Simulation summary

According to rev-vdW-DF2 with HSE06 band edges, interstitial Cl in alpha-Ga2O3 in R-3c (with the pure elements as reservoirs) (remark: a lower state may be missing; not checked against measurements) has a formation energy with the Fermi level at midgap of 5.97 eV and a lowest-formation-energy charge state at midgap of 1 e.
According to ωB97M-V/C-PCM//B3LYP-D4, Si(GeH<sub>3</sub>)F<sub>2</sub>-H + H2O (aqueous Si-H cleavage, SiGe cluster model) (3 additional explicit water molecules, pure water, associative mechanism) (remark: this method missed its lab check; the change with temperature is unreliable) has a common logarithm of the transition-state theory (TST) rate per bond per second in pure water at 80 °C of 0.8 and a common logarithm of the transition-state theory (TST) rate per bond per second in pure water at 160 °C of 1.6.
At the B3LYP-D4/C-PCM with 12 explicit outer waters level, aqueous [MoO(O2)2(OH)(H2O)]⁻ (pentagonal bipyramidal, singlet, ligand bound by 4 O; ligand, in any protonation state: peroxide) shows a mean molybdenum–ligand oxygen bond length of 1.958 Å, an average Mo=O bond length of 1.683 Å, an average Mo–O(hydroxide) bond length of 1.973 Å, an average Mo–O<sub>w</sub> bond distance of 2.537 Å, a number of H-bonds donated by the solute to the outer waters of 3 and a total number of HBs accepted from the outer solvating waters of 5.
According to PBE0-D3(BJ)//ωB97X-D3(BJ), gaseous Si(OH)2(OEt)2 (name: diethoxydihydroxysilane) (remark: not checked against measurements) has a vertical IP of 9.93 eV and an adiabatic ionization potential of 9.27 eV.
According to LAK on r²SCAN geometries, a Ga atom (bonded to 5 O; 2.81 Å from the defect) at interstitial H (charge -1; as a hydroxyl; nearest metals In at 2.6 Å, Ga at 2.6 Å, Ga at 2.8 Å, In at 2.8 Å and In at 3.1 Å) in a-In–Ga–Zn–O with cation ratio In:Ga:Zn = 10:1:1 (remark: such values missed their lab check; a learned potential made the glass; it may ionize in a larger cell; metals trap two of the electrons, and in HSE06 such forms are almost never as stable as charge +1; includes a lasting rearrangement of the glass) has a gallium-71 quadrupolar coupling C_Q of 14.8 MHz.
According to PBEsol ΔSCF on r²SCAN+rVV10 geometries, an N atom (in C8H24N4Ta; bonded to 2 C and Ta; N-C 1.45 to 1.46 Å, N-Ta 2.00 Å; one of 2 alike) of the adsorbed product of the step Ta(NMe2)5 → Ta(NMe2)4* + NMe2* on bare amorphous InGaZnO<sub>4</sub> substrate (surface coverage 0.86 nm⁻²) (remark: its lab check passed, but had no case like this; one small patch, and a learned potential made the glass; the product may have lower forms) has a N 1s BE (vs. E<sub>vac</sub> of the adsorbate-free surface, one-point calibration to experiment) of 404.03 eV.
At the RPBE//rev-vdW-DF2 level, TiBr4 adsorbed on Si-terminated C54-TiSi2(111) precovered with 17.6 Ti per nm² (1.36 nm² cell) (remark: the same calculation in rev-vdW-DF2 missed its lab check on clean surfaces; the program warned about an electronic state; it may split as it lands) shows a surface binding energy of the adsorbate, E<sub>b</sub> (negative if bound) of -4.17 eV.
At the PBEsol ΔSCF on r²SCAN geometries level, a Ti atom (bonded to 1 C at 2.03 Å and 5 N at 2.06 to 2.25 Å; bonded to the added C; in the electrode's outer plane) at C on O's site (2.2 Å into the monoclinic HfO2(010) from the electrode's outer plane) in a stack of TiN(001)/HfO<sub>2</sub>(010)/TiN(001) heterostructure with HfO<sub>2</sub> in the monoclinic phase (remark: atoms' shifts narrowly missed their lab check; one small model of the interface; the stack has a lower, rebuilt form; includes a wider rearrangement of the stack) shows a change in the same atom's Ti 2p binding energy on introducing the defect of 0.14 eV, a Ti 2p ΔBE, initial-state part (with defect minus without, same atom) of -0.05 eV and a final-state (screening) contribution to the Ti 2p binding energy shift relative to the same atom in the defect-free structure of 0.19 eV.
At the r²SCAN+rVV10 level, a free-standing (100) film of 12 cation layers cut from tetragonal (P42/nmc) Hf0.5Zr0.5O2 (indexed on a 3.6 × 3.6 × 5.2 Å cell, Hf and Zr in alternate planes, bare) (remark: not checked against measurements; it may have no barrier to the lower form; only metastable) shows a σ<sub>surf</sub> along the 5.18 Å cell vector (tension-positive convention) of -2.26 N/m, a surface stress ⊥ 5.18 Å cell edge (+ tensile, − compressive) of 8.96 N/m and an absolute value of the shear surface stress τ<sub>xy</sub> with x parallel to the 5.18 Å lattice vector of 0.09 N/m.
At the r²SCAN+rVV10 level, a C atom (bonded to H, O and C) of intact adsorbed butanal on amorphous Al2O3 with 7.2 OH per nm² (coverage 0.90 per nm²) (remark: one small patch, and a learned potential made the glass; the surface is metastable, as it has a lower form) shows an internuclear distance of the carbon-hydrogen bond of 1.10 Å, an internuclear distance of the carbon-oxygen bond of 1.23 Å, an interatomic distance between bonded C atoms of 1.48 Å and a vertical position with respect to the top non-H surface atom prior to adsorption of 0.7 Å.
At the r²SCAN+rVV10 level, pyridine adsorbed on amorphous SiO2 with 4.1 Si-CH3 per nm² (coverage 0.69 per nm², intact) (remark: not checked against measurements; one small patch, and a learned potential made the glass) shows an adsorption energy, negative when adsorption is favourable of -0.62 eV.
At the optB88-vdW//rev-vdW-DF2 level, SiCl<sub>3</sub>* → SiCl<sub>2</sub>* + Cl* on Mo(110) (remark: the same calculation in rev-vdW-DF2 missed its lab check; the saddle is mainly another motion than the bond's breaking) shows an energy barrier for the surface reaction from the adsorbed initial state of 0.02 eV.
According to LC-ωPBE-D3(BJ)/SMD//B3LYP-D4, the reaction SiH<sub>2</sub>(OH)-SiH<sub>2</sub>SiH<sub>3</sub> + HF<sub>2</sub>⁻ (Si-Si cleavage, aqueous, Si cluster model) (3 added explicit waters, c(etchant) = 1 mol/L, along the associative path) (remark: this method missed its lab check) has a Δ‡G at 25 °C (greatest increase from the reactants or any preceding local minimum) of 77.1 kJ/mol and a log10(k<sub>Eyring</sub>/s⁻¹) per bond at 25 °C with 1 mol/L etchant of -0.7.
At the HSE06 on r²SCAN geometries level, Ge (Fd-3m) with In on 3.12% of the Ge sites (1.4×10²¹ cm⁻³) (periodic array of neutral dopants, at the undoped r2SCAN lattice, no spin-orbit coupling, conduction band edge taken at L) (remark: this method missed its lab check) shows an optical bandgap increase of the undoped host with as many holes in a homogeneous neutralizing background of 0.869 eV, an optical effective mass of the undoped host with the same number of holes in a jellium background of 0.317 mₑ and an unscreened plasma energy of the pristine host with as many holes and a uniform compensating background charge of 2.44 eV.
According to a collision-limit estimate on PBE0-D3(BJ), the gas-phase reaction Rh(allyl)(CO)2 → Rh(CO)2 + allyl (remark: not checked against measurements) has a maximum possible log10 k∞ at 200 °C, k∞ in s⁻¹ of -14.3, a maximum possible log10 k∞ at 300 °C, k∞ in s⁻¹ of -8.3 and a maximum possible log10 k∞ at 400 °C, k∞ in s⁻¹ of -4.1.
According to r²SCAN+rVV10, a polar o-phase (Pca21) HfO<sub>2</sub> (101) film with 4 layers of metal ions and vacuum on both sides (polarization along c, per 36 Å² cell: 3 H<sub>2</sub>O on each side, 1 H⁺ removed from the positive side and added to the negative side) (remark: not checked against measurements; sensitive to the arrangement of H; the k-mesh can miss a band edge) has an IP of the P+ surface of 6.87 eV, an ionization energy of the negative polar surface of 5.72 eV, an electron affinity χ of the positively poled surface of 2.06 eV, an electron affinity of the negative polar surface of 0.91 eV and a computed energy gap (counting any surface states) of 4.81 eV.
According to DFT-r2SCAN, O in an interstitial position (O<sub>i</sub>) in 4H-carborundum (total magnetic moment 1 μB for q = +1 and 0 μB for q = 0, metastable configuration at q = 0) (remark: such values missed their lab check) has a ΔE<sub>rel</sub> at q = +1, initial geometry q = 0 of 0.63 eV, a Huang–Rhys factor in charge state +1, starting from the geometry of charge state 0 of 14, a ħΩ (charge +1, +1/0 configuration coordinate) of 42 meV, a ΔE<sub>rel</sub> at q = 0, initial geometry q = +1 of 1.33 eV, a Huang–Rhys factor in charge state 0, starting from the geometry of charge state +1 of 21 and a ħΩ (charge 0, +1/0 configuration coordinate) of 63 meV.
At the HSE06 on r²SCAN geometries level, an H atom (neighbours Ga at 1.54 Å (which has 3 O); nearest O at 2.71 and 2.90 Å) at an O vacancy holding one H (charge +1; as H on metal; the missing O was bonded to 2 Ga and 2 Zn; nearest metals Ga at 1.7 Å, Zn at 2.5 Å, Zn at 2.7 Å, Zn at 3.4 Å and Ga at 3.6 Å) in amorphous Ga-Zn mixed oxide with a molar Ga-to-Zn ratio of 1:2 (remark: such values missed their lab check, which had only other elements; a learned potential made the glass; includes a lasting rearrangement of the glass) shows a ²H quadrupole coupling C_Q (eQV_zz/h) of 0.084 MHz and a η (EFG) of 0.06.
According to PBEsol on rescaled r²SCAN geometries, fluorine trapped by the aluminum vacancy in Al<sub>3</sub>Ru<sub>2</sub> in I4/mmm (lowest in energy of the symmetry-distinct Al sites, F coordination: 4 Al + 1 Ru, incl. vacancy formation, reference states: gaseous F<sub>2</sub> for F, pure element for the removed Al) (remark: not checked against measurements) has a heat of solution without zero-point correction of 1.22 eV and a solution energy including r2SCAN zero-point energy of 1.23 eV.
At the RPBE ΔSCF on r²SCAN+rVV10 geometries level, a Cl atom (bonded to Si, and to Ni of the surface) of intact adsorbed Si2Cl6 on clean (010) face of orthorhombic NiSi (Pnma, shortest axis b) (surface coverage 0.89 nm⁻²) (remark: not checked against measurements; the thin slab distorts; the surface is metastable, as it has a lower form; at best metastable, as a reacted form is lower) shows a Cl 2p3/2 BE shift (after adding the work function of the surface without adsorbates, reference: Cl attached to Si in Si<sub>2</sub>Cl<sub>6</sub> vapor) of -1.42 eV.
According to DFT-PBEsol, interstitial N at the coincidence interface of tetragonal MoSi2(110) with N-terminated TiN(111) (one solute per 0.71 nm² of interface, lattice-matched at 4:9 surface cells with a 0.1° twist, mismatch strain of 0.9% and 0.6% taken up by TiN) (remark: the same calculation in r2SCAN missed its lab check; an idealized interface, with no sites tried inside the TiN; the fracture surfaces are metastable) has a Rice-Wang change in work of separation per solute atom, solute on the MoSi<sub>2</sub> fracture surface (negative if embrittling) of -1.57 eV.
At the DFT-HSE06 level, Nb on Si's site in zinc-blende GeSi in F-43m (remark: less sure for a partly filled d or f shell; a charge may not be stable) shows a trap level E<sub>t</sub> − E<sub>v</sub> (+1/0) of 0.05 eV and a donor ionization energy (+1/0) of 1.05 eV.
According to DD-PBE0 on r²SCAN+rVV10 geometries, perovskite PbTiO3 ((001) film at -3% biaxial strain, space group P4mm) (remark: not checked against measurements; functionals give different forms of the perovskite cell) has a computed energy gap of 2.85 eV.
At the DFT-r2SCAN level, tungsten silicide in I4/mmm (C11b phase, sheared on the (110) plane in the [1-11] direction with the other stresses relaxed, hydrostatic pressure fixed at 8 GPa, stress and strain measured from the hydrostatically loaded state) shows a relative volume change at 21% shear strain of 2.4 %, a relative volume change at 24.5% shear strain of 3.1 % and a relative volume change at 28% shear strain of 3.9 %.